Computed values

At the r2SCAN+rVV10 level, AuInSe2 (space group I-42m, no. 121) (at a temperature of 300 K) shows a median phonon mean free path for heat conduction of 27 nm, a median vg of heat-carrying phonons of 1.7 km/s and a median phonon scattering time for heat-carrying modes of 15 ps.

According to r2SCAN with spin–orbit coupling, Zr3Pt4Sb4 (space group I-42m, no. 121) (remark: The undoped crystal's own electrons and holes change the coefficient by 10 μV/K or more up to 10¹⁸ per cm³ at 900 K, and the second set's often at heavier doping and lower temperature too. Those values hang on the gap, and on giving electrons and holes the same relaxation time. HSE06 gives these bands a gap of 1.31 eV) has a Seebeck coefficient S (undoped, DOS scattering, 600 K) of -104 μV/K and a Seebeck coefficient S (undoped, DOS scattering, 900 K) of -104 μV/K.

At the HSE06 level, CaWON2 (space group P1, no. 1) shows an electronic dielectric constant of 7.82, a refractive index (RI) of 2.80, a birefringence of 0.260, a below-gap reflectance of 0.224 and an αel of 10.1 Å³ per formula unit.

At the r²SCAN level, Pb2O3 (space group P2_1/c, no. 14) (at a temperature of 600 K) shows a median phonon mean free path for heat conduction of 7.5 nm, a median vg of heat-carrying phonons of 1.6 km/s and a median phonon scattering time for heat-carrying modes of 4.4 ps.

According to r²SCAN, CuMnSbS4 (space group Imma, no. 74) has a vibrational Helmholtz free energy at 50 K of 34 meV/atom, a vibrational Helmholtz free energy at 100 K of 31 meV/atom, a vibrational Helmholtz free energy at 200 K of 13 meV/atom, a vibrational Helmholtz free energy at 298 K of -14 meV/atom, a vibrational Helmholtz free energy at 600 K of -142 meV/atom and a vibrational Helmholtz free energy at 1000 K of -370 meV/atom.

At the r²SCAN level, K4Na2TeO6 (space group P2_1/c, no. 14) (at a temperature of 300 K) shows a cutoff frequency for 50% of the phonon heat transport in 100 nm grains of 64 cm-1 and a cutoff frequency for 90% of the phonon heat transport in 100 nm grains of 461 cm-1.

At the r²SCAN level, Gd2GeO5 (space group C2/c, no. 15) (at a temperature of 300 K) shows a phonon thermal conductivity along the a axis of 2.6 W/m·K, a phonon thermal conductivity along b of 2.6 W/m·K and a LTC along the c-axis of 2.7 W/m·K.

According to r²SCAN, MgBeSn2P4 (space group I-4, no. 82) has a maximum longitudinal piezoelectric coefficient e33* of 0.04 C m⁻², a piezoelectric coefficient d33 maximized over crystal orientation of 0.5 pC/N, a max. shear d coefficient of 1.2 pC/N, an absolute value of the hydrostatic piezoelectric charge coefficient of 0.0 pC/N, a maximum longitudinal piezoelectric voltage coefficient g33* of 5.0 mV m/N and a highest thickness coupling coefficient k_t² of 0.0 %.